Calculated properties

A 2D slab of ordered Hf<sub>0.5</sub>Ti<sub>0.5</sub>SSe (+0.8% uniaxial strain along a shortest lattice vector) was studied in r²SCAN, where its ionization potential equals 5.85 eV.

Within GGA-PBE, a 2D slab of ScSbSeTe<sub>2</sub> (remark: doubtful) is found to have an ionization potential of 5.79 eV.

Within GGA-PBE, a sheet of Mo2SSe3 (remark: doubtful) is found to have an ionization potential of 5.29 eV.

Within HSE, a 2D slab of BiSbTe<sub>3</sub> is found to have an ionization potential of 5.52 eV.

A 2D slab of BiAsSeTe<sub>2</sub> was studied in r²SCAN, where its ionization potential equals 5.20 eV.

Within HSE06@PBE, a sheet of GaS (on the lattice of GaSe) is found to have an ionization potential of 6.55 eV.

Within r²SCAN+D3(BJ), a 2D slab of Bi<sub>2</sub>Te<sub>2</sub>Se is found to have an ionization potential of 5.63 eV.

A 2D slab of Sc<sub>2</sub>Ge<sub>2</sub>Se<sub>5</sub> (+1% biaxial strain in its plane) was studied in GGA-PBE, where its ionization potential equals 5.82 eV.